{"formula": "PbRbCsS₂", "sg": "C2/m, No. 12", "xc": "r²SCAN+rVV10", "hole mass (along b) [m_e]": 0.81, "hole mass (at 2° from c) [m_e]": 2.8, "hole mass (at 2° from the normal to the bc plane) [m_e]": 15}
{"formula": "C₁₁H₁₆Cl₂HgN₄", "sg": "P1̄, No. 2", "xc": "r²SCAN+rVV10", "hole mass (at 18° from [110]) [m_e]": 19, "hole mass (at 11° from [1−10]) [m_e]": 20, "hole mass (at 17° from the normal to the ab plane) [m_e]": 37}
{"formula": "(C6H8N2)(C6I2F4)", "sg": "P-1", "xc": "r²SCAN+rVV10", "hole mass (at 13° from [11−1]) [m_e]": 4.6, "hole mass (at 13° from [011]) [m_e]": 10, "hole mass (at 24° from [1−10]) [m_e]": 13}
{"formula": "Co₂MgCl₆", "sg": "C2/m, No. 12", "xc": "r²SCAN+U+rVV10", "hole mass (along b) [m_e]": 2.9, "hole mass (along a) [m_e]": 5.6, "hole mass (normal to the ab plane) [m_e]": 19}
{"formula": "CrYSr₃O₆", "sg": "R3̄c, No. 167", "xc": "r²SCAN+U", "hole mass (in the ab plane) [m_e]": 12, "hole mass (along c) [m_e]": 11}
{"formula": "CaGd2S2F4", "sg": "I4/mmm", "xc": "r2SCAN meta-GGA", "hole mass (in the ab plane) [m_e]": 0.47}
{"formula": "GaBi₃O₆", "sg": "Cmc2₁, No. 36", "xc": "r2SCAN meta-GGA", "hole mass (along c) [m_e]": 2.3, "hole mass (along b) [m_e]": 2.7, "hole mass (along a) [m_e]": 4.3}
{"formula": "Na4V2O7", "sg": "C2/m", "xc": "r2SCAN meta-GGA", "hole mass (along b) [m_e]": 2.9, "hole mass (at 17° from [101]) [m_e]": 4.8, "hole mass (at 5° from [10−1]) [m_e]": 6.3}